With r2SCAN+rVV10//rev-vdW-DF2, we obtain for the surface step CH3OH* → CH3* + OH* on Ir (211) precovered by 1.6 (EtCp) per nm² (1.82 nm² surface supercell) (remark: not checked against measurements) a surface reaction energy ΔE, each adsorbate in its own cell of -1.35 eV.
With HISS, we obtain for a magnesium-for-silicon substitution paired with a germanium-for-silicon substitution (MgSi–GeSi) in 4H-silicon carbide (hk configuration on Si sites, total magnetic moment 3 μ_B for q = +1 and 2 μ_B for q = 0) (remark: the pair isn't bound at some charges) a configuration coordinate displacement ΔQ for the +1/0 transition of 0.90 amu^½ Å and a largest shift in atomic position between the relaxed +1 and 0 charge states of 0.06 angstrom.
Calculations on a single Si atom adsorbed on clean InAs(110) with rev-vdW-DF2 (remark: the same calculation in r2SCAN+rVV10 missed its lab check on barriers; the adatom is metastable, as it's lower once it enters or rearranges the surface) yield a ΔE_hop, easy direction of 0.559 eV and an E_d (hopping, second easiest direction) of 0.858 eV.
Calculations on the prereaction complex for the ligand exchange TaH2Cl3(g) + BH3(g) → TaH3Cl2(g) + BH2Cl(g) (in the singlet electronic state) with ωB97X-D3(BJ) yield a Mayer bond order for the additional inter-reactant H-B bond of 0.60 and a Hirshfeld fragment charge (first reactant) of 0.07 e.
With r2SCAN, we obtain for an O atom (bonded to 4 In; 3.57 Å from the defect) at an O vacancy holding one H (charge +1; as H on metal; the missing O was bonded to 4 In; nearest metals In at 2.2 Å, In at 2.3 Å, In at 2.3 Å, In at 2.4 Å and In at 3.6 Å) in amorphous In-Ga-O with In:Ga = 3:1 (remark: not checked against measurements; a learned potential made the glass; without the cell's charged background, about 0.2 eV higher per unit of positive charge; with the core hole its sign may differ) an initial-state chemical shift of the O 1s binding energy from its mean in the defect-free film of 0.10 eV and an initial-state O 1s core-level shift (CLS) from the same atom's binding energy in the pristine structure of -0.36 eV.
Calculations on an oxygen interstitial paired with a titanium-for-hafnium substitution (O_i–Ti_Hf) in ferroelectric orthorhombic hafnium oxide (charge +1, spin 1/2, about C1 symmetry, nucleus: O with 1 O at 1.31 Å, 1 Ti at 2.16 Å and 1 Hf at 2.22 Å, part of the defect and with the most spin) with HSE06 (remark: this charge is never the stable one; the electron may be partly the host's own; the sign means little, as η is near 1) yield a ¹⁷O nuclear quadrupole coupling e²Qq/h of -12.6 MHz and an electric field gradient asymmetry parameter of 0.95.
Calculations on EtOH adsorbed on fluorinated bixbyite Y2O3(111), with 9.3 F per nm² (intact molecule, surface coverage 0.52 nm^-2) with r2SCAN+rVV10 (remark: one of several forms of this termination) yield a Q_Bader(adsorbate), net of 0.03 e and a ΔE_vac on adsorption of -0.38 eV.
Calculations on a stack of MoS2, MoS2 and WS2 (bottom to top) in AbA BcB AbA stacking (site order bottom to top, uppercase = anion, coherently strained layers) with optB86b-vdW (remark: not checked against measurements; this method probably binds layers somewhat too strongly) yield a binding energy per interface between layers of 25.19 meV Å⁻².
With r2SCAN ΔSCF on r2SCAN+rVV10 geometries, we obtain for a C atom (bonded to 2 O and C, and to O of the surface) of intact adsorbed acetic acid on hydroxylated α-Al2O3(1-102), with 4.1 terminal OH and 4.1 bridging OH per nm² (coverage 0.82 per nm²) (remark: not checked against measurements; a bond of the surface opens) a C 1s core-level shift with respect to C bound to 2 O and another C in gaseous AcOH of -0.66 eV, a ΔBE_initial-state(C 1s) vs. C bonded to 2 O and C in AcOH(g) of 1.17 eV and a core-hole screening contribution to the C 1s binding energy shift with respect to C bound to 2 O and another C in gaseous AcOH of -1.83 eV.
Calculations on the etch step (*Ge)2GeF2 + F(g) → (*Ge)GeF3 + *Ge• (F• breaking the Ge-Ge back bond; once the site has reacted with 1 F2) on Ge(111) with one F bonded to every outermost Ge atom (surface unit cell of 1.25 nm²) with r2SCAN+rVV10 (remark: an adsorbed atom starts beneath the surface; its electronic state is in doubt) yield a length of the newly formed Ge-F bond in the product of 1.73 angstrom.
Calculations on an O atom (bonded to 2 In and 2 Zn; 3.57 Å from the defect) at an O vacancy with one H 3.4 Å away (charge -1; as H on metal; the missing O was bonded to 1 In, 1 Ga and 2 Zn; the metals nearest to the vacant site are In at 1.4 Å, In at 2.1 Å, In at 2.1 Å, Zn at 3.0 Å and Ga at 3.4 Å) in amorphous In-Ga-Zn oxide (In:Ga:Zn = 4:2:3) with HSE06 on r2SCAN geometries (remark: such values missed their lab check; a learned potential made the glass; metals trap two of the electrons, and in HSE06 such forms are almost never as stable as charge +1) yield a ¹⁷O quadrupolar coupling constant C_Q of -3.41 MHz.
Calculations on amorphous indium gallium oxide (In:Ga = 1:1 in atomic ratio) with interstitial oxygen (where, in charge state 0, a peroxide bond joins an O lying 2.00 Å from Ga and 2.16 Å from In to an O lying 2.22, 2.34 and 2.53 Å from three In atoms, E_F at the conduction band bottom, referenced to half the energy of O2) with r2SCAN (remark: a learned potential made the glass; not checked against measurements, and a related check on crystals missed; one site in one model; includes a lasting rearrangement of the glass) yield an E^f (q = -2) of -1.27 eV.
Calculations on Zn at the coincidence interface of Mo(110) with Ti-terminated TiN(111) (one solute atom per 0.98 nm², matched at 14:13 surface cells, rotated by 0.8°, TiN strained by 0.2% and -2.7%) with PBEsol (remark: the same calculation in r2SCAN missed its lab check; an idealized interface, with no sites tried inside the TiN) yield a Rice-Wang change in work of separation per solute atom, solute on the Mo fracture surface (negative if embrittling) of -0.68 eV.
Calculations on the reactant complex of the gas-phase abstraction Co(EtCp)2 + OH → Co(cyclo[C(CHCH3)CHCHCHCH])(EtCp) + H2O (triplet) with ωB97X-D3(BJ) yield an entropy relative to the separated reactants at 298 K and 1 bar of -129.8 J/(mol K), a Co–O bond length (additional bond between the reactants) of 1.79 angstrom, a Mayer bond order for the additional inter-reactant Co-O bond of 1.08, a Hirshfeld fragment charge (first reactant) of 0.24 e and a sum of atomic spin populations over the first reactant of 1.89.
Calculations on an O atom (bonded to H and Si, and to Mo of the surface) of intact adsorbed SiMe3(OH) on bare Mo(110) (coverage 0.89 per nm²) with PBEsol ΔSCF on r2SCAN+rVV10 geometries (remark: not checked against measurements) yield a core-level O 1s binding-energy shift (relative to O bonded to H and Si in gaseous SiMe3(OH), after adding the adsorbate-free surface's work function) of -0.66 eV.
Calculations on antipolar orthorhombic (Pbca) HfO2 doped with 6.25 cat.% Gd, charge-compensated by oxygen vacancies on 1.56% of the O sites (coherent with the (001) plane of the polar phase at +1% biaxial strain, in its own most stable orientation, one SQS supercell (Hf30Gd2O63)) with r2SCAN+rVV10 yield a mean net Bader charge of Gd of 2.21 e, a mean net Bader charge of Hf of 2.73 e and a mean net Bader charge of O of -1.37 e.
Calculations on the reaction Ru(cymene)(chd)* → Ru(chd)* + cymene* on Ru(0001) precovered with 5.7 NH per nm² (1.59 nm² cell, chd: 1,3-cyclohexadiene, cymene: p-cymene) with harmonic transition-state theory on optB88-vdW//rev-vdW-DF2 (remark: the same calculation in rev-vdW-DF2 missed its lab check on clean surfaces' barriers; the path may rise further; any barrier to entering the layer is left out; only an estimate, as no saddle converged; may be too fast, as any rise to the separated fragments isn't counted) yield a log₁₀ of the reaction probability per gas-surface collision at 300 °C, without blocking by the layer of -3.2.
Calculations on the product adduct in the gas-phase ligand-exchange reaction of BH2CH3 with SiH4 to give BH3 and SiH3CH3 (in the singlet electronic state) with PBE0-D3(BJ)//ωB97X-D3(BJ) (remark: not checked against measurements) yield a ΔH_298 with respect to the isolated reactants of -52.1 kJ mol⁻¹.
With r2SCAN on HSE06 geometries, we obtain for a germanium-for-silicon substitution paired with a gallium-for-silicon substitution (GeSi–GaSi) in quartz (silica) (P3_221, trigonal) (charge +1, spin 1, about C1 symmetry, nucleus: O with 2 Si at 1.59 to 1.64 Å, 4.09 Å from the atom with the most spin) (remark: in a test radical the isotropic part was over 25% off the all-electron value) an a_iso(¹⁷O) of -8.07 MHz and a ¹⁷O dipolar hyperfine coupling T (A∥ = a_iso + 2T) of -9.63 MHz.
Calculations on gaseous GaMe2(hmds)⁺ (doublet, cation of: (bis(trimethylsilyl)amido)dimethylgallium) with ωB97X-D3(BJ) yield a ZPE of 8.222 eV.
Calculations on substitutional cobalt (CoC) in cubic diamond (carbon) (M_tot = 1 μ_B at q = 0, M_tot = 2 μ_B at q = -1) with HSE06 yield a configuration coordinate displacement ΔQ for the 0/-1 transition of 0.86 amu^½ Å and a largest shift in atomic position between the relaxed 0 and -1 charge states of 0.09 angstrom.
Calculations on Sc–O bond cleavage in Sc(OH)F(H2O)-OSc(OH)2(H2O) (a cluster model of Sc2O3) by HF in aqueous solution (3 additional explicit water molecules, 1 M etchant, pathway in which the metal first binds the incoming group) with LC-ωPBE-D3(BJ)/SMD//B3LYP-D4 (remark: this method missed its lab check; the metal has fewer neighbors than in many solids, so may react far more easily than its film; the metal may hold too few waters; ωB97M-V's barriers on metals are below measured ones; forms with a further bridge, which can be much lower, were left out) yield a Gibbs free energy barrier at 25 °C (largest rise from the reactants or any preceding minimum) of 45.4 kJ mol⁻¹ and a lg(k/s⁻¹) per bond from Eyring theory at 25 °C and c(etchant) = 1 mol/L of 4.8.
With r2SCAN+rVV10, we obtain for a ferroelectric Pca2_1 Hf0.5Zr0.5O2(001) film sandwiched between O-terminated IrO2(100) electrodes under short-circuit conditions (8 cation planes thick, ordered alloy, rutile IrO2 strained to fit the film, abrupt single-domain model, polarization counted from cubic fluorite, with 1/2 O removed for each outermost cation at its top interface, at the top electrode) (remark: this method missed its lab check; an electrode reconstructed; includes any change in the interface's bonding) a Φ_n(P away from electrode) − Φ_n(P toward electrode) of 0.63 eV and a screening length λ_eff of 0.079 angstrom.
With r2SCAN, we obtain for Mg/Ta co-doped rocksalt GaN with 16.7% Mg and 8.33% Ta on the cation sites (zero external stress, random alloy modelled by one Ga36Mg8Ta4N48 SQS) (remark: the same calculation in r2SCAN+rVV10 missed its lab check) a total energy difference with respect to the wurtzite phase of 594.8 meV per formula unit.
With TASK, we obtain for As on Ga's site near the interface of pseudomorphic In0.5Ga0.5As on InP(001) (2.3 Å into the In0.5Ga0.5As from interface 1, at a site bonded to 4 As) (remark: one site in one model; the same calculation in HSE06 missed its lab check) an effective correlation energy U for defect charge q = +1 of 0.33 eV.
With LC-ωPBE-D3(BJ)/SMD//B3LYP-D4, we obtain for hydrolysis of the Si–N bond in the SiCN cluster model SiF3-NHCH3 by H2O in aqueous solution (microsolvated by 3 additional waters, in pure water, associative channel) (remark: this method missed its lab check) a ΔG_RC relative to isolated reactants (T = 25 °C) of 26.3 kJ mol⁻¹, a ΔG(INT1, adduct) at 25 °C relative to separated reactants of 8.4 kJ mol⁻¹, a Gibbs free energy of the second intermediate (adduct) relative to the separated reactants at 25 °C of 14.7 kJ mol⁻¹, a Gibbs free energy change for forming the third intermediate (adduct) from the isolated reactants at 25 °C of -57.4 kJ mol⁻¹, a Gibbs free energy of the fourth transition state (Si-N bond cleavage) relative to the separated reactants at 25 °C of -3.1 kJ mol⁻¹ and a free energy of the product complex with respect to the isolated reactants at 25 °C of -96.1 kJ mol⁻¹.
With r2SCAN, we obtain for an oxygen interstitial paired with an yttrium-for-lanthanum substitution (O_i–Y_La) in hexagonal lanthanum oxide (P-3m1, trigonal) (charge +2, at a 4-fold site of O, C1 symmetry, atom: one of the defect's two O, with 1 O and 5 La as neighbours) (remark: the structure may be metastable in r2SCAN) an Einstein wavenumber ν̃_E in the stiffest direction with the remaining atoms held fixed of 676 1/cm, an Einstein-oscillator wavenumber ν̃_E for one atom vibrating along its second-stiffest axis in an otherwise rigid lattice of 296 1/cm and an Einstein wavenumber along the softest principal axis (all other atoms fixed) of 240 1/cm.
With LAK + Landauer transport, we obtain for F segregated to the Σ3 (112)[1-10] coherent twin STGB in body-centred cubic W (substitutional (W replaced), solute loading 1.36 atoms per nm²) (remark: the same calculation in r2SCAN missed its lab check on pure metals' clean boundaries; may not be converged) an additional specific resistance due to the solute of 0.33 fΩ m², a RA of 1.44 fΩ m², a mean electron reflection probability of 51.2 % and an area-normalised Landauer conductance, G/A of 0.3565 ×10¹⁵ S/m².
With PBEsol ΔSCF on r2SCAN geometries, we obtain for a beryllium-for-zirconium substitution (BeZr) in m-zirconia (charge 0, atom: O with 1 O at 1.48 Å and 1 Zr at 2.15 Å, 1.9 Å from the defect) (remark: such values missed their lab check; metastable, as the same atoms form a lower defect) an oxygen 1s core-electron binding energy minus its value at the same site in the defect-free lattice of 1.52 eV and an O 1s core-level shift with respect to the site-averaged pristine bulk value of 1.30 eV.
With HSE06 ΔSCF on r2SCAN geometries, we obtain for a Ga atom (neighbours O at 1.81, 1.82, 1.89 and 2.05 Å; nearest metal Zn at 2.81 Å; 2.94 Å from the defect) at an O vacancy (charge +2; the missing O was bonded to 2 Ga and 1 Zn; nearest metals Zn at 2.4 Å, Ga at 2.5 Å, Ga at 2.8 Å, Ga at 2.9 Å and Zn at 3.3 Å) in amorphous Ga-Zn-O with Ga:Zn = 2:1 (remark: not checked against measurements; a learned potential made the glass; without the cell's charged background, about 0.2 eV higher per unit of positive charge) a Ga 2p core-level binding energy shift relative to the Ga average in the defect-free film of 0.54 eV.
With r2SCAN-D4/SMD//B3LYP-D4, we obtain for the formation of SiH2(OH)(CH3) and H2 from SiH3(CH3) and H2O in aqueous solution (in pure water, 1 M undissociated molecules, continuum solvation only) (remark: checked against only a few measurements) a G(products) − G(reactants) at 25 °C of -70.1 kJ mol⁻¹.
Calculations on a single Co adatom on Rh(111) under 1.5% of biaxial compression with PBEsol yield a nearest-neighbour distance to Rh at the preferred adsorption site of 2.33 angstrom, a height above the topmost atom of the clean surface at the most stable adsorption site of 1.75 angstrom, a Bader partial charge at the energetically preferred site of 0.33 e, an abs(m_s) of the adatom from Hirshfeld partitioning, lowest-energy adsorption site of 2.15 μB and an E_hcp − E_fcc of -0.044 eV.